| formula | symmetry | case | theory | generalized coordinate change ΔQ, charge states +3/+2 [amu^½ Å] | maximum ionic displacement between the +3 and +2 charge states [Å] |
|---|---|---|---|---|---|
| monoclinic HfO2 | P21/c, #14 | Cu_i defect, total spin moment of 0 μB in the +3 charge state and 1 μB in the +2 charge state | DFT-r2SCAN | 1.85 | 0.09 |